Computed values

| Crystal | Space group | System | Functional | Remark | Result |
|---|---|---|---|---|---|
| beta-Si3N4 | P63/m | Nb on Si's site, charge +1, no free-carrier scattering, averaged over directions | r2SCAN + T-matrix and Boltzmann transport | this method missed its lab check on dopants that give free carriers; the defect's scattering is probably a little low; may not be converged in the phonon mesh; rough, as it's largely extrapolated to long waves; this method makes the pure crystal's conductivity far too high | lattice thermal conductivity at room temperature for a defect concentration of 1 × 10²¹ cm⁻³ 27.2 W/m·K |
| regular Al-O bond near the interface of Al2O3 on Al0.25Ga0.75N(0001) | - | 1.6 Å into the amorphous Al2O3 from interface 1, the Ga face, (0001), of Al0.25Ga0.75N against Al2O3, total charge 0, reaction: among the atoms of Al-O + HF, a step that breaks O-Al, Al-F, O-H and Al-F and forms O-H, O-Al, Al-F and Al-F | RPBE | one path at one site in one model; not checked against measurements | relative energy of the initial state (zero: separated neutral site and HF gas molecule) -0.11 eV; ΔE_FS vs. neutral site + HF(g) 2.14 eV |
| hydrogenated a-SiCN containing 39 atom % H (Si36N22C28H54 supercell) | - | reaction Si-N + CH3OH → Si-OCH3 + H-N of one molecule with one Si-N bond, one representative bond, length 1.77 Å, reacting Si center with 1 N and 3 C neighbors, departing N with 3 Si at 113° and 119° relative to the bond | r2SCAN on r2SCAN+rVV10 geometries | barely checked against measurements; the glass is a bond-switching model; probably about 0.2 eV too low, to judge by coupled cluster on molecules | barrier height ΔE‡ relative to the infinitely separated molecule and glass 1.98 eV; transition-state energy above the molecule's lowest state beside the bond 2.05 eV |
| superlattice of alternating (111) layers of perovskite SrTiO3 and CaTiO3 | - | 3 and 1 cation planes in turn, stress-free, space group R3, pseudocubic axes a ≤ b ≤ c, single domain at 0 K and fixed strain | PBEsol | the same calculation in r2SCAN+rVV10 missed its lab check; functionals disagree on how polar it is; seems to include a switch that may be irreversible; the cell is polar, so this may be a frozen ferroelectric's response; omits the quantum motion that keeps real SrTiO3 non-polar | ε_r (E ⊥ layers, between ±1 MV/cm) 404; polarization induced by 1 MV/cm (normal to the layers, in the stiffer sense) 6.07 μC/cm²; energy density stored at 1 MV/cm (normal to the layers, in the stiffer sense) 2.85 J/cm³; polarization induced by 1 MV/cm (normal to the layers, in the softer sense) 65.29 μC/cm²; energy density stored at 1 MV/cm (normal to the layers, in the softer sense) 2.81 J/cm³ |
| gas-phase reaction Al(CH3CH(CH3)O)(CH3)2 + SiH(NH2)3 → AlH(CH3CH(CH3)O)(CH3) + Si(CH3)(NH2)3 | - | second reactant: a molecular model of a hydride on nitride; surface modeled: silicon nitride | ωB97M-V//ωB97X-D3(BJ) | another of the model's groups binds in the highest saddle, which may lie too low | Eckart tunnelling factor κ at 100 °C for the highest TS 1; Eckart tunnelling factor κ at 200 °C for the highest TS 1; Eckart tunnelling factor κ at 300 °C for the highest TS 1; Eckart tunnelling factor κ at 400 °C for the highest TS 1 |
| Ru(0001), with a quarter layer of O in hcp hollows (2×2) | - | C atom (bonded to 2 H and 2 C; one of 2 alike) of intact adsorbed BuSH, coverage 0.99 per nm² | RPBE ΔSCF on r2SCAN+rVV10 geometries | not checked against measurements; the hole is probably overscreened in this small cell | core-level C 1s binding-energy shift (relative to C bonded to 2 H and 2 C in gaseous BuSH, 1.52 and 1.53 Å from its heavy neighbours, after adding the adsorbate-free surface's work function) -0.81 eV |
| gas-phase ion-pair formation e⁻ + SnCl2(OiPr) → SnCl2⁻ + OiPr⁺ (rearranged) + e⁻ | - | - | r2SCAN-D4//ωB97X-D3(BJ) | not checked against measurements | 0 K thermochemical limit for the reaction 5.47 eV |
| m-HfO2 (P21/c) | - | polar-phase (001) in-plane lattice, ε_∥ = +3%, this phase in its lowest-energy epitaxial orientation | r2SCAN+rVV10 | - | Z*(Hf), mean 5.13 e; Z*(O), mean -2.56 e |
| free pair of neutral chromium and arsenic atoms | - | lowest electronic state found, head-on collision, vs. center-of-mass energy | scalar-relativistic MP2 | not checked against measurements | minimum interatomic separation R_min in a collision at 1 eV 1.828 Å; minimum interatomic separation R_min in a collision at 3 eV 1.717 Å; minimum interatomic separation R_min in a collision at 30 eV 1.273 Å; minimum interatomic separation R_min in a collision at 100 eV 1.007 Å; minimum interatomic separation R_min in a collision at 300 eV 0.775 Å; minimum interatomic separation R_min in a collision at 1000 eV 0.540 Å |
| Ge-vacancy defect in suspended monolayer GeS with the puckered, black-phosphorus-like structure | - | - | rev-vdW-DF2 | such values missed their lab check | transition level ε(2-/0) measured from the VBM 1.14 eV; transition level ε(2-/0) measured down from the CBM 0.52 eV; defect level ε(0/-2) with respect to the vacuum level -4.02 eV |
| monoclinic Ga2O3 | - | As_O defect, lowest-energy structure taken separately for each charge | DD-r2SCAN | not checked against measurements | relaxation volume in charge state +1 with the Fermi level at the valence band maximum 17.5 Å^3; relaxation volume for q = +1, E_F at the CBM 24.6 Å^3; biaxial strain coefficient of the formation energy ((001) plane, tensile strain positive) in charge state +1, Fermi energy at the valence-band maximum -438 meV/%; strain derivative of the defect formation energy under uniaxial tension along [100], charge state +1, Fermi level at the VBM -133 meV/% |
| gas-phase dissociation c-C2H4O → C2H3O (SMILES [CH]1CO1) + H | - | parent molecule: ethylene oxide | B2GP-PLYP-D3(BJ)//ωB97X-D3(BJ) | not checked against measurements | energy required to break the bond at T = 0 K 4.33 eV |
| gas-phase reaction Pt(CH3)2(CO)2 → Pt(CH3)2(CO) + CO | - | - | RPBE//PBE0-D3(BJ) | not checked against measurements | enthalpy of reaction at 298 K 117.5 kJ/mol |
| ordinary Si-Si bond near the interface between SiO2 and Si(001) (model 2) | - | 1.9 Å from interface 1 into the Si, bonds to 2 O and 2 Si | HISS | one site in one model; shallow levels aren't counted | q for all E_F within the Si band gap 0.00 e |
| Ge3LiSr2 | Pnnm | r2SCAN-optimized geometry with lattice parameters c < a < b | PBEsol + Boltzmann transport with a constant relaxation time | the same calculation in r2SCAN missed its lab check on Hall coefficients for a constant mean free path; so anisotropic that a polycrystal's value can lie far from the mean; numerically unsure, as it hardly conducts in one direction | weak-field ordinary Hall coefficient at 295 K with the magnetic field along the a axis 8.28 ×10⁻¹⁰ m³/C; ordinary Hall coefficient R_0 at 295 K in a weak field parallel to b (negative for electron-like carriers) 16.3 ×10⁻¹⁰ m³/C; ordinary part of the weak-field Hall coefficient at 295 K for H//c (R_H < 0 if electron-like) 19.7 ×10⁻¹⁰ m³/C; directionally averaged low-field Hall coefficient R_0 at T = 295 K 14.8 ×10⁻¹⁰ m³/C |
| 3-layer WSe2 slab with the stacking sequence AbA BcB CbC | - | stacking written from the bottom layer up, anion sites capitalized | LDA | not checked against measurements; the LDA lacks long-range dispersion | binding energy per interface between layers 12.99 meV/Å^2 |
| amorphous mixed oxide of indium, gallium and zinc in the atomic proportions 2:1:1 | - | In atom (with a share of the trapped electrons; neighbours O at 2.13, 2.28, 2.32 and 2.37 Å; nearest metal Ga at 2.81 Å; 1.89 Å from the defect) at an O vacancy (charge 0; the missing O was bonded to 2 In and 1 Ga; nearest metals Ga at 1.6 Å, In at 1.9 Å, In at 2.6 Å, Zn at 2.7 Å and Zn at 2.9 Å) | LAK on r2SCAN geometries | such values missed their lab check, which had only other elements; a learned potential made the glass; the sign means little, as η is near 1 | ¹¹⁵In NMR quadrupolar coupling parameter C_Q -364 MHz; quadrupolar asymmetry parameter η_Q 0.93 |
| an adlayer of CN on Si-terminated ZrSi2(021) (axes c < a < b) | - | 0.92 nm² cell | RPBE//rev-vdW-DF2 | not checked against measurements; lies above a mixture of thinner and denser layers in rev-vdW-DF2 | average formation energy per adsorbate at a coverage of 4.4 nm⁻², relative to gas-phase CH4, NH3 and H2 2.67 eV; average formation energy per adsorbate at a coverage of 6.6 nm⁻², relative to gas-phase CH4, NH3 and H2 2.87 eV |
| the reaction SiF3CH3* → CH3* + SiF3* on Si-terminated hexagonal MoSi2(10-11) | - | - | r2SCAN+rVV10//rev-vdW-DF2 | the same calculation in rev-vdW-DF2 missed its lab check | intrinsic activation energy of the surface step, from the adsorbed reactant 2.04 eV; TS energy vs. gas-phase reactant 1.69 eV |
| diamond (C) | - | Co_i defect, q = -1, defect density 1×10²⁰ cm⁻³, without phonon-carrier scattering | PBEsol (partly with r2SCAN force constants) + T-matrix and Boltzmann transport | the same calculation in r2SCAN missed its lab check on dopants that give free carriers; from a small supercell, whose images affect the defect strongly | κ_L reduction at room temperature 84 %; defect contribution to the thermal resistivity at room temperature 2.2 m K/kW |
| AB-type thermal ALD of Rh on Rh(111) (A = [RhCl(PF3)2]2, B = SiH4) | - | doses: 10 Pa for 2 s then 100 Pa for 10 s, with 5 s purges | a mean-field microkinetic model on optB88-vdW//rev-vdW-DF2 (worse than guessing on published processes) | this model missed its lab check; some by-products' volatility is assumed; unlimited, CVD-like growth from an endless supply of gas, with solid Rh2P favoured | net number of Rh atoms deposited per unit area per cycle at 300 °C 32 atoms/nm²; net number of Rh atoms deposited per unit area per cycle at 400 °C 49 atoms/nm² |
| AlN | - | V_Al-O_N complex, defect charge -1, electron spin 1/2, point symmetry ~C1 | PBEsol on HSE06 geometries | - | sum of Al atomic spin populations 0.02 electrons; sum of N atomic spin populations 0.98 electrons; sum of O atomic spin populations 0.00 electrons |
| a free-standing (110) film of 8 cation layers cut from polar orthorhombic (Pca21) ZrO2 | - | polar axis c, 1×2 cell, bare | r2SCAN+rVV10 | not checked against measurements | bulk-normalized polar displacement at the slab center (component along the bulk polarization) 96 %; mid-film cation–anion polar displacement (in-plane magnitude) 0.278 Å; magnitude of the cation off-centring relative to the anions, perpendicular to the surface, at the centre of the film 0.000 Å |
| Y3In5 | Cmcm | r2SCAN structure, axes b < a < c | PBEsol + Boltzmann transport with a constant relaxation time | the same calculation in r2SCAN missed its lab check on Hall coefficients for a constant mean free path; the mean Hall coefficient's sign depends on the scattering that is assumed | weak-field ordinary Hall coefficient at 295 K with the magnetic field along the a axis -1.36 ×10⁻¹⁰ m³/C; ordinary Hall coefficient R_0 at 295 K in a weak field parallel to b (negative for electron-like carriers) -5.72 ×10⁻¹⁰ m³/C; ordinary part of the weak-field Hall coefficient at 295 K for H//c (R_H < 0 if electron-like) -5.06 ×10⁻¹⁰ m³/C; directionally averaged low-field Hall coefficient R_0 at T = 295 K -4.05 ×10⁻¹⁰ m³/C |
| alpha-quartz O2Si | P3221 | Au_i defect, overall spin moment 1 μB when the defect charge is +2, 0 μB when it is +1 | DD-r2SCAN | such values missed their lab check | Franck–Condon shift d_FC in charge state +2, from the geometry of charge state +1 1.16 eV; mean number of phonons emitted (Huang–Rhys factor) on relaxing in charge state +2 from the charge +1 geometry 32; ħΩ (charge +2, +2/+1 configuration coordinate) 28 meV; Franck–Condon shift d_FC in charge state +1, from the geometry of charge state +2 1.26 eV; mean number of phonons emitted (Huang–Rhys factor) on relaxing in charge state +1 from the charge +2 geometry 38; ħΩ (charge +1, +2/+1 configuration coordinate) 26 meV |
| NiAl(110) with 6.5 Cl per nm² on the terrace | - | etch step *AlCl2 + *Cl → AlCl3(g) (the Al is an adatom, and takes Cl from the terrace), surface area of 0.92 nm² per cell | r2SCAN+rVV10 | not checked against measurements; another form of the site takes a further ligand with no barrier | overall reaction energy to the desorbed products 1.68 eV; reaction energy excluding product desorption -0.12 eV; reaction energy, final state the adsorbed product in its most stable form found -0.60 eV |
| amorphous gallium-zinc oxide (2:1 Ga:Zn) | - | H atom (neighbours Ga at 1.60 Å (which has 3 O), Zn at 1.92 Å (3 O); nearest O at 2.68 and 2.74 Å) at an O vacancy holding two H (charge +1; as two H on metals; the missing O was bonded to 2 Ga and 2 Zn; nearest metals Ga at 2.2 Å, Zn at 2.4 Å, Ga at 2.4 Å, Zn at 2.6 Å and Ga at 3.6 Å) | LAK on r2SCAN geometries | a learned potential made the glass; this form is never the stable one in HSE06 | integrated s spin density within the atom's PAW sphere 0.000 electrons |
| amorphous indium-zinc oxide (1:3 In:Zn) | - | O atom (neighbours Zn at 1.97 Å (which has 4 O), Zn at 1.99 Å (4 O), Zn at 2.00 Å (4 O), Zn at 2.06 Å (4 O); 2.39 Å from the defect) at interstitial H (charge 0; as H on metal; nearest metals Zn at 1.7 Å, Zn at 2.0 Å, Zn at 2.0 Å, Zn at 2.7 Å and Zn at 3.1 Å) | HSE06 on r2SCAN geometries | a learned potential made the glass; the structure isn't a minimum in HSE06; this form is never the stable one in HSE06 | ¹⁷O isotropic hyperfine coupling constant -39.9 MHz; ¹⁷O hyperfine coupling A_xx (smallest-magnitude principal value) -25.2 MHz; intermediate-magnitude principal component of the oxygen-17 hyperfine interaction -25.4 MHz; largest-magnitude principal value of the ¹⁷O hyperfine tensor -69.0 MHz |
| bare (110) face of tungsten | - | MoCl5 adsorbed on a full inhibitor layer of 3-hexyne (bound by hexyne → C6H9* + ½ H2; 3.4 per nm²), A = 1.48 nm² per cell | r2SCAN+rVV10 | the adsorbed precursor is ionized, so this holds only at about one per cell | closest approach of the molecule's Cl to any inhibitor H atom 2.76 Å; height of the precursor Mo atom above the topmost heavy atom of the undisturbed layer 2.7 Å; Q_Bader(adsorbate) -0.69 e |
| bare (110) face of molybdenum | - | bis(ethylcyclopentadienyl)ruthenium adsorbed on a full inhibitor layer of butylphosphonic acid (bound by BuPO3H2 → PC4H10O3* + ½ H2; 5.9 per nm²), A = 1.54 nm² per cell | r2SCAN+rVV10 | not checked against measurements | molecular adsorption energy (negative if bound) -0.55 eV |
| O-site N dopant in a-InGaZnO4 (270 K/ps quench) | - | mean over sites, E_F = E_c, versus ½N2 and ½O2 | DD-PBE0 | a learned potential made the glass; not checked against measurements, and a related check on crystals missed; a single hole may be bound too weakly | formation energy at charge 0 4.78 eV |
| gas-phase reaction Ru(C2H5)Cp(CO)2 + Si(OH)(NH2)3 → Ru(OSi(NH2)3)Cp(CO)2 + C2H6 | - | second reactant: a molecular model of a silanol on nitride; surface modeled: silicon nitride | ωB97X-D3(BJ) | - | ΔS_r(T = 298 K, P = 1 bar) -33.7 J/(mol K); ZPE correction to ΔH_rxn -1.6 kJ/mol |